CH on Se's site in free-standing monolayer 1T-ZrSe2
functional: HSE06
most stable charge with Fermi level in mid gap: -1 e
highest stable charge: 1 e
lowest stable charge: -1 e

Se-site Pb in free-standing 2H-MoSe2 single layer
functional: HSE06
most stable charge with Fermi level in mid gap: 0.00 e
highest stable charge: 1 e
lowest stable charge: -1 e

Ni substituting for W adjacent to V_S in free-standing monolayer 2H-WS2
functional: dielectric-dependent range-separated hybrid r2SCAN
remark: a charge is only barely stable
most stable charge with Fermi level in mid gap: 0.00 e
highest stable charge: 1 e
lowest stable charge: -2 e

an adatom of Au on free-standing monolayer MoSi2N4
functional: HSE06
remark: a charge is only barely stable
most stable charge with Fermi level in mid gap: 0.00 e
highest stable charge: 1 e
lowest stable charge: -1 e

Mg replacing B next to a vacant N site in a free-standing h-BN monolayer
functional: r2SCAN+rVV10
most stable charge with Fermi level in mid gap: 0.00 e

Pd adatom on freestanding monolayer 1T-PtS2
functional: rev-vdW-DF2
most stable charge with Fermi level in mid gap: 0.00 e

Ti adatom on freestanding monolayer 2H-MoS2 under 2% biaxial tensile strain
functional: dielectric-dependent range-separated hybrid r2SCAN
most stable charge with Fermi level in mid gap: 0.00 e
highest stable charge: 2 e
lowest stable charge: 0.00 e

Rh-for-Pt substitution with an adjacent Se vacancy in isolated monolayer 1T-PtSe2
functional: HSE06
most stable charge with Fermi level in mid gap: 0.00 e
highest stable charge: 1 e
lowest stable charge: -1 e